According to BLYP, tetragonal Ga2In3AgS4Se4 (space group P-4) has a volume per atom of 29 Å³ per atom.
At the DFT (PBEsol) level, In3BN2P2 (space group P-4m2) (-0.75% biaxial strain in the (001) plane) shows a softest optical mode frequency at q = 0 (negative if unstable) of 65.53 1/cm.
According to r2SCAN meta-GGA, CoMn (space group Pm-3m) has a volume per atom of 11 Å³ per atom.
At the rVV10 level, triclinic MoN2F4 (space group P-1) (+0.8% [100] uniaxial strain) shows a softest optical mode frequency at q = 0 (negative if unstable) of 28.46 1/cm.
According to r2SCAN meta-GGA, tetragonal AlCoGe (space group P4/nmm) has a near-Fermi-level density of states (DOS, window half-width ≈ 0.4 eV) of 0.358 states/eV per atom, a near-EF spin polarization of 18.72 % and a largest single-site spin moment (m_max) of 0.659 μB.
According to r2SCAN+D3(BJ), rhombohedral ordered Mg0.5Cd0.25Zn0.25S (space group R3m) has a theoretical Eg of 1.5 eV.
At the revPBE0 level, rhombohedral IrCo3Sb4TeSe3 (space group R3) shows a theoretical Eg of 2.0 eV.
At the WC level, L21 InPd2Gd shows a total magnetic moment per atom of 1.8 μB per atom.
According to r2SCAN meta-GGA, tetragonal CuTaTi (space group P4/nmm) has a bulk resistivity at room temperature of 27 μΩ cm.
At the HSE12 level, Ti6O (space group P-31m) shows a theoretical Eg of 0.0 eV.
At the MN15 level, trigonal BeMg2P2 (space group P3m1) shows a theoretical Eg of 3.0 eV.
According to DFT (PBEsol), rhombohedral Zn7S2Te5 (space group R3m) has a hole eff. mass (directional harmonic avg.) of 0.213 m0, a Voigt–Reuss–Hill shear modulus of 25.47 GPa, a Young's modulus (Voigt–Reuss–Hill average) of 66.20 GPa, a C11 of 93.33 GPa and a C12 of 36.98 GPa.